First-principles data

Q: What does r2SCAN+rVV10 give for the etch step (*Ge)(*GeH)2GeH + HF(g) + NH3(g) → (*Ge)(*GeH)2GeF + H2(g) + NH3(g) (HF replacing H, with NH3 as the proton's relay) on H-terminated Ge(110) (one H per surface Ge atom) (simulation cell of 1.36 nm²)?
A: The product Ge-F bond length (new bond) is 1.78 Å.

Task: estimate the LDA result for wurtzite-structure AlN alloyed with Sc at 41.7% cation-site occupancy, Sc atoms filling entire columns along c (variable-cell relaxation to zero stress, Al28Sc20N48 supercell) (remark: the same calculation in r2SCAN+rVV10 missed its lab check).
Answer: k_t² 36.5 %

Q: What does ωB97X-D3(BJ) give for gaseous B(SH)⁺ (doublet, cation of: (sulfanyl)boron)?
A: The zero-point vibrational energy (ZPVE) is 0.263 eV.

Q: What does r2SCAN with HSE06 band edges give for Mn(i) in wurtzite AlN (P6_3mc, hexagonal) (remark: a lower state may be missing)?
A: The E_ZPL (electron capture, initial charge +2) is 2.99 eV, the Franck–Condon relaxation energy on electron trapping by the +2 charge state is 0.58 eV, the average vibrational quantum for electron capture by a centre of charge +2 is 88 meV, the lower-bound estimate of the Huang–Rhys parameter S for electron trapping in charge state +2 is 6.6, the classical NMP barrier (e⁻ capture, initial charge state +2) is 2.49 eV and the emission bandwidth at 300 K for electron capture by a center of charge +2 is 0.55 eV.

Task: estimate the transition-state theory on optB88-vdW//r2SCAN+rVV10 result for tetrakis(dimethylamido)titanium adsorbed on clean Co(0001) (A = 0.84 nm² per cell) (remark: not checked against measurements; crowded by its periodic images).
Answer: Ea(molecular desorption, 250 °C) in the Arrhenius rate law 1.85 eV, log10 k_des (k_des in s⁻¹) for desorption of the intact molecule at 150 °C 0.5, log10 k_des (k_des in s⁻¹) for desorption of the intact molecule at 250 °C 4.7, log10 k_des (k_des in s⁻¹) for desorption of the intact molecule at 350 °C 7.5 and log10 k_des (k_des in s⁻¹) for desorption of the intact molecule at 450 °C 9.6

Task: estimate the transition-state theory on optB88-vdW//r2SCAN+rVV10 result for the reaction Hf(NMe2)4 → C8H23HfN4* + H* (by C-H scission; Hf(NMe2)4 = tetrakis(dimethylamido)hafnium) at a full inhibitor layer of 3-hexyne (bound by hexyne → C6H9* + ½ H2; 2.7 per nm²), less one molecule per cell, on clean Cu(111) (lateral cell area 1.48 nm², under 10 Pa of gas) (remark: not checked against measurements; an unconfirmed saddle; assumes that the H is carried off; the inhibitors move aside, over an unknown barrier; with estimated vibrations).
Answer: log10(net TOF / s⁻¹) at 150 °C, without competing reactions -6.3, log10(net TOF / s⁻¹) at 250 °C, without competing reactions -6.2 and log10(net TOF / s⁻¹) at 350 °C, without competing reactions -6.0

Task: estimate the HISS result for the Sb(Si)–Au(Si) center in diamond cubic Si (Fd-3m, cubic) (N↑ − N↓ equivalent to 1 μB at q = +1 and 2 μB at q = 0) (remark: the spin is unsure; such values missed their lab check).
Answer: Franck–Condon shift dFC in charge state +1, from the geometry of charge state 0 0.12 eV, Huang–Rhys factor in charge state +1, starting from the geometry of charge state 0 6.9, ħω_eff, charge state q = +1, along the +1/0 configuration coordinate 18 meV, Franck–Condon shift dFC in charge state 0, from the geometry of charge state +1 0.14 eV, Huang–Rhys factor in charge state 0, starting from the geometry of charge state +1 7.9 and ħω_eff, charge state q = 0, along the +1/0 configuration coordinate 18 meV

Task: estimate the r²SCAN result for B(Si) in beta-Si3N4 (P6_3/m, hexagonal) (most favourable atomic arrangement for each defect charge) (remark: the supercell may bias an open shell's anisotropy; not checked against measurements).
Answer: slope of the defect formation energy versus biaxial strain in the (001) plane (tensile positive) for charge state 0 102 meV/%, lowest slope of formation energy vs. tensile strain among defect orientations, uniaxial stress along [100], charge 0 20 meV/% and strain derivative of the defect formation energy for uniaxial stress along [100] (tensile strain positive), charge state 0, maximum over defect orientations 36 meV/%

Task: estimate the LAK + Boltzmann transport with a constant mean free path result for Y3Ag3Ga8 (Immm, orthorhombic) (r2SCAN-relaxed structure, a < b < c) (remark: the same calculation in r2SCAN missed its lab check).
Answer: ordinary low-field Hall coefficient RH for B ∥ a at 295 K (negative for electrons) -17.3 ×10⁻¹⁰ m³/C, ordinary RH (B ∥ b, B → 0, 295 K) -9.37 ×10⁻¹⁰ m³/C, ordinary weak-field Hall coefficient at 295 K with the field along the c axis (negative for electron-like carriers) -7.42 ×10⁻¹⁰ m³/C and direction-averaged ordinary low-field Hall coefficient RH at 295 K (negative for electrons) -11.4 ×10⁻¹⁰ m³/C

Task: estimate the r²SCAN result for B on Si's site next to interstitial C in 4H-SiC (P63mc) (4H polytype, charge +1, on the Si site with 4 C at 1.88 to 1.89 Å, atom: C with 1 B at 1.46 Å and 2 C at 1.47 to 1.48 Å, part of the defect).
Answer: ground-state q_Bader(C) -0.71 e

Task: estimate the r²SCAN result for C on Si's site next to P on Si's site in alpha-quartz SiO2 (P3221) (charge +1).
Answer: Bader charge on a single Si atom at 3.2 Å from the defect centre 3.23 e, Bader charge on a single Si atom at 3.5 Å from the defect centre 3.24 e, Bader charge on a single Si atom at 3.6 Å from the defect centre 3.23 e, Bader charge on a single Si atom at 3.9 Å from the defect centre 3.23 e, Bader charge on a single Si atom at 4.0 Å from the defect centre 3.23 e and Bader charge on a single Si atom at 4.7 Å from the defect centre 3.23 e

Task: estimate the B2GP-PLYP-D3(BJ)//ωB97X-D3(BJ) result for the electron-induced heterolytic cleavage SiHFBrI → SiHFI⁺ + Br⁻ in the gas phase (remark: not checked against measurements).
Answer: thermodynamic threshold energy at 0 K 8.39 eV